simple cubic antimony was studied in MACE-MPA-0 (machine-learned potential), where its compression modulus equals 47 GPa. Experimentally, Sb (R-3m) has a bulk modulus of 38.3 GPa (298 K, isothermal).

Within EAM (force field), Al5Pt3 in Cmmm, no. 65 (remark: doubtful: it relaxed to a cell whose proportions differ from the given one's by over 8%) is found to have a compression modulus of 166 GPa.

Within EAM (force field), Ni3Pt2CoFe2 in Pmmm, no. 47 is found to have a compression modulus of 188 GPa.

Within PET-OMat-S (machine-learned potential), NiIr2Mo3 in P-6m2, no. 187 is found to have a compression modulus of 252 GPa.

TaAg in P4/mmm was studied in PBEsol, where its compression modulus equals 179 GPa.

Co2AlCu in P4mm was studied in PET-OMat-S (machine-learned potential), where its compression modulus equals 156 GPa.

Zr3TiC2Pb2 in P3m1 was studied in PBEsol, where its compression modulus equals 126 GPa.

Within PET-MAD-S 1.6 (machine-learned potential), PtRu7 in Fmm2, no. 42 is found to have a compression modulus of 268 GPa.

V7Ge in Pm-3, no. 200 was studied in HSE06, where its compression modulus equals 207 GPa.

Within MACE-MPA-0 (machine-learned potential), Al5AgTi4 in P4/mmm, no. 123 is found to have a compression modulus of 119 GPa.

Within PET-MAD-S 1.6 (machine-learned potential), In2B3P4Sb in Cm, no. 8 is found to have a compression modulus of 98 GPa.

Cu2PbSr3O6 in P-1, no. 2 (P-1 order with 44% unlike pairs) was studied in r2SCAN, where its compression modulus equals 107 GPa.